{"formula": "interstitial H near the nitrided SiO2/4H-SiC(11-20) interface", "case": "amorphous SiO2 layer, 4.9 Å away from interface 2, bonded to 1 oxygen when the charge is +1 and to 1 silicon when it is -1", "xc": "HSE06", "remark": "one site in one model", "total spin moment in charge state 0 [μ_B]": 1, "IAO charge on the hydrogen atom (q = 0) [e]": 0.01, "maximum on-site spin moment from Hirshfeld partitioning, on H, charge state 0 [μ_B]": 0.79}
{"formula": "gaseous NbHEt4⁻", "case": "doublet, anion of: tetraethylhydridoniobium", "xc": "ωB97X-D3(BJ)", "Nb–H distance (center to ligand) [Å]": 1.796, "minimum Nb–C distance between central atom and ligand [Å]": 2.179, "center-to-ligand d_max(Nb–C) [Å]": 2.231, "smallest ∠(C–Nb–C) [deg]": 95, "largest ∠C–Nb–C [deg]": 148, "minimum C-Nb-H angle [deg]": 74}
{"formula": "H2O2/HCl oxidation of the Ge-Ge bond in Ge(GeH3)2(OH)-GeH3, a cluster model of germanium, in water", "case": "1 mol dm⁻³ preassociated etchant, 3 further water molecules treated explicitly, oxidation in one elementary step", "xc": "r2SCAN-D4/SMD//B3LYP-D4", "remark": "this method missed its lab check", "Gibbs free energy of the reactant complex relative to the separated reactants at 25 °C [kJ mol⁻¹]": 3.2, "transition-state Gibbs free energy relative to separated reactants, formation of 2 Ge-O bonds with Ge-Ge and O-O cleavage at 25 °C [kJ mol⁻¹]": 115.8, "relative Gibbs energy of the post-reaction complex (25 °C, separated reactants as zero) [kJ mol⁻¹]": -357.2}
{"formula": "MgO", "sg": "Fm-3m", "case": "S on O's site, charge +1, spin 1/2, about D2h symmetry, nucleus: S with 6 Mg at 2.31 to 2.33 Å, part of the defect and with the most spin", "xc": "PBEsol on HSE06 geometries", "remark": "the isotropic part lacks core polarization", "isotropic component of the sulfur-33 hyperfine interaction [MHz]": 8.65, "b(³³S) [A∥ = a + 2b] [MHz]": 39.4}
{"formula": "Hf1 N1", "sg": "No. 225", "case": "vacancy-assisted bismuth migration, replacing nitrogen, with a nitrogen-site vacancy as its partner", "xc": "PBEsol on r2SCAN geometries", "remark": "not checked against measurements", "solute–vacancy binding energy (positive = attractive) [eV]": 0.39}
{"formula": "wz-ZnO with a cation-site Mn concentration of 25%", "case": "relaxed lattice parameters and positions (zero stress), one Zn36Mn12O48 SQS, no configurational averaging", "xc": "r2SCAN+rVV10", "remark": "an electronic state is unsure", "effective coordination number (ECN) of Zn": 4.0, "mean bond distance of Zn to its bonded neighbours [Å]": 1.970, "effective coordination number (ECN) of Mn": 4.0, "mean bond distance of Mn to its bonded neighbours [Å]": 2.037, "effective coordination number (ECN) of O": 4.0, "mean bond distance of O to its bonded neighbours [Å]": 1.985}
{"formula": "As1 Ga1", "case": "nearest-neighbor Ga_{As}–Si_{As} pair, charge +1, spin 1, about Cs symmetry, nucleus: Ga with 3 Ga at 2.55 to 2.59 Å, part of the defect and with the most spin", "xc": "r2SCAN on HSE06 geometries", "remark": "the ground state is unsure; the isotropic part lacks core polarization; in a test radical the isotropic part was over 25% off the all-electron value", "Fermi contact term for ⁶⁹Ga [MHz]": -181, "anisotropic part (A∥ − a_iso)/2 of the ⁶⁹Ga hyperfine interaction [MHz]": -38.7}
{"formula": "monoclinic ZrO2", "case": "nearest-neighbor C_{O}–C_{O} pair, charge -1, spin 1/2, on the O site with 4 Zr at a mean 2.21 Å and the O site with 3 Zr at a mean 2.09 Å, about C1 symmetry, nucleus: Zr with 6 O at 2.03 to 2.51 Å and 1 C at 2.26 Å, 2.26 Å from the atom with the most spin", "xc": "DD-PBE0 on HSE06 geometries", "remark": "this charge is never the stable one", "Voronoi spin population of the atom [electrons]": 0.095}
{"formula": "Si(100)-(2×1), with one Cl on each dimer atom", "case": "P atom (in C4H11O3P; bonded to 3 O and C) of reacted BuPO3H2 (bonded to the surface, from which Cl came loose), coverage 0.42 per nm²", "xc": "r2SCAN+rVV10", "remark": "other products may be lower", "d_min(P–O) [Å]": 1.55, "maximum bond distance r_max(P–O) [Å]": 1.56, "P-C bond distance [Å]": 1.77, "height above the topmost non-hydrogen atom of the adsorbate-free surface [Å]": 1.0}
{"formula": "ordered Hf0.5Zr0.5O2", "sg": "No. 7", "case": "nearest-neighbor Ga_{Hf}–W_{Hf} pair, polar orthorhombic phase, Hf and Zr in alternate (001) planes, charge 0, spin 1/2, about C1 symmetry, nucleus: Zr with 7 O at 2.06 to 2.27 Å, 3.39 Å from the atom with the most spin", "xc": "DD-PBE0 on HSE06 geometries", "Voronoi spin population of the atom [electrons]": 0.007}
{"formula": "Hf on Ga's site near the interface of amorphous HfO2 on amorphous InGaZnO4", "case": "6.1 Å into the amorphous InGaZnO4 from interface 1, at a site bonded to 4 O", "xc": "r2SCAN", "remark": "one site in one model; shallow levels aren't counted", "charge state stable throughout the band gap of amorphous InGaZnO4 [e]": 1}
{"formula": "heavily silicon-doped AlP (F-43m, 1.5×10²¹ dopant atoms/cm³ on 6.25% of the aluminum sites)", "case": "neutral dopants in a periodic supercell, undoped r2SCAN lattice parameters", "xc": "r2SCAN", "remark": "the same calculation in HSE06 missed its lab check", "spin-orbit-induced relative change in m*_opt of the undoped host at equivalent rigid-band electron doping [%]": 0.0}
{"formula": "intermediate in the aqueous cleavage of the Si-O bond of Si(C(CH3)3)(CH3)2-OSiH3 (a cluster model of a silylated oxide or low-k film) by OH⁻", "case": "3 further explicit waters, etchant at 1 mol/L, associative path; at this point: adduct", "xc": "B3LYP-D4/C-PCM", "Si-O bond distance (bond to the leaving group) [Å]": 1.842}
{"formula": "clean GaP(001)-2×4 with mixed dimers", "case": "reaction H2O(g) → OH* + H* (dissociative adsorption; OH goes to the Ga atom and H to the P atom) at the two atoms of one dimer (bare Ga and bare P), calculated in a cell of 2.36 square nanometers", "xc": "transition-state theory on rev-vdW-DF2//r2SCAN+rVV10", "remark": "r2SCAN+rVV10 missed its lab check on barriers", "base-10 logarithm of the forward reaction rate (s⁻¹ per vacant site) for the gaseous reactant at 1 Torr and 400 °C": 1.5, "base-10 logarithm of the forward reaction rate (s⁻¹ per vacant site) for the gaseous reactant at 1 Torr and 550 °C": 1.8, "base-10 logarithm of the forward reaction rate (s⁻¹ per vacant site) for the gaseous reactant at 1 Torr and 700 °C": 2.0, "decadic logarithm of the unimolecular rate constant (s⁻¹) for reaction of the adsorbed complex at 400 °C": 7.9, "decadic logarithm of the unimolecular rate constant (s⁻¹) for reaction of the adsorbed complex at 550 °C": 8.6, "decadic logarithm of the unimolecular rate constant (s⁻¹) for reaction of the adsorbed complex at 700 °C": 9.1}
{"formula": "adlayer of EtCp on Al-terminated Ni2Al3(10-11)", "case": "1.93 nm² of surface per periodic cell", "xc": "rev-vdW-DF2", "work function of the adsorbate-covered surface at 4.1 per nm² [eV]": 4.18, "adsorbate Bader charge, averaged over the adlayer, at 4.1 adsorbates/nm² [e]": -0.70}
{"formula": "amorphous Zn2SiO4", "case": "reaction Si-O + HCl → Si-Cl + H-O of one molecule with one Si-O bond, at one 1.66 Å bond picked for a low transition state and for a low product, with the attacked Si bonded to 4 O, and the leaving O to 1 Si and 2 Zn at angles of 125° and 130° to the bond", "xc": "r2SCAN+rVV10", "remark": "a learned potential made the glass", "calculated electronic gap of the cell at k = 0 before the gas molecule enters [eV]": 2.74}
{"formula": "oxidative addition reaction CoH(PF3)3 + H2 → CoH3(PF3)3 in the gas phase", "xc": "transition-state theory with Eckart tunneling on ωB97M-V//ωB97X-D3(BJ)", "remark": "this method missed its lab check on rates; in ωB97M-V at 300 °C it's limited by collisions, so only an upper bound; overstated, as the saddle lies below the reactants; may be far slower at low pressure", "log10 of the bimolecular rate constant in cm³/(molecule·s) at 100 °C (high-pressure limit)": -8.8, "log10 of the bimolecular rate constant in cm³/(molecule·s) at 200 °C (high-pressure limit)": -8.8, "log10 of the bimolecular rate constant in cm³/(molecule·s) at 300 °C (high-pressure limit)": -8.7, "log10 of the bimolecular rate constant in cm³/(molecule·s) at 400 °C (high-pressure limit)": -8.7}
{"formula": "loss of one H atom from adsorbed CH3CHCH to the Ir(100) surface, leaving CH3CCH* and H*", "xc": "optB88-vdW//rev-vdW-DF2", "remark": "not checked against measurements", "reaction energy for separately adsorbed reactants and products [eV]": -0.96}
{"formula": "oxygen vacancy in amorphous indium–aluminum–zinc oxide (In:Al:Zn atomic ratio 3:1:2)", "xc": "DD-PBE0", "remark": "a learned potential made the glass; not checked against measurements; some of its traps are shallow in r2SCAN, and may ionise in a larger cell", "SD of the (+2/0) CTL over sites [eV]": 0.39, "standard deviation of the (+2/0) charge transition level over sites, after any downhill hop in each charge state [eV]": 0.37, "std. dev. over sites of the (+2/0) charge-state transition level, both charges at a fixed site [eV]": 0.36}
{"formula": "non-crystalline SiO2 bearing 4.1 surface OH groups per nm²", "case": "reaction O-H* + Ta(NMe2)5 → O-Ta(NMe2)4* + HNMe2 (first ligand exchange), calculated in a cell of 1.45 square nanometers", "xc": "r2SCAN+rVV10", "remark": "one patch of a glass that a learned potential made", "length of the new tantalum–oxygen bond in the reaction product [Å]": 1.98}
{"formula": "m-HfO2", "case": "Ca_{Hf}, charge -1, spin 1/2, about C1 symmetry, nucleus: O with 3 Hf at 2.04 to 2.19 Å, 2.74 Å from the atom with the most spin", "xc": "r2SCAN on HSE06 geometries", "remark": "this charge is never the stable one; the sign means little, as η is near 1", "¹⁷O nuclear quadrupole coupling e²Qq/h [MHz]": -1.52}
{"formula": "individual Co adatom at the Ti(0001) B-step with triangular microfacets", "xc": "RPBE", "remark": "the same calculation in r2SCAN+rVV10 missed its lab check on barriers", "diffusion barrier for hops on the terrace above the step [eV]": 0.173, "barrier to adatom hopping along the ascending step edge, on the lower terrace side [eV]": 0.114, "downhill hopping barrier across the step, from the upper edge [eV]": 1.345, "Ehrlich-Schwoebel (ES) barrier, hopping mechanism, as descent saddle minus terrace saddle [eV]": 1.098, "activation energy for step descent via the exchange mechanism, starting at the upper edge [eV]": 0.315, "additional step-edge barrier for exchange descent, taken as descent saddle energy minus terrace saddle energy [eV]": 0.067}
{"formula": "Mo(110) (clean)", "case": "band of the rock of CH3 bonded to Mo and Si (the 2nd highest in wavenumber of 3 such; 2 modes per cell) at the reacting site before the step Cl* + SiMe3* → SiMe3Cl (earlier: SiMe3Cl dissociates at its bond to Cl), cell covering 1.1 square nanometres", "xc": "r2SCAN+rVV10", "relative weight of the specified vibration in the band [%]": 76}
{"formula": "CH3 adsorbate on Al-terminated Al3Ta(110) bearing 9.3 C atoms nm⁻²", "case": "1.4 nm² of surface per periodic cell", "xc": "rev-vdW-DF2", "remark": "the surface itself rearranges; the layer rearranges into a lower form than its reference; the layer has a lower arrangement that the search missed; the search may have missed a lower arrangement of the layer; may include a further rebuilding of the surface", "nearest-neighbour C_ads–Al_surf distance [Å]": 1.99, "longest C–H bond in the adsorbed species [Å]": 1.11}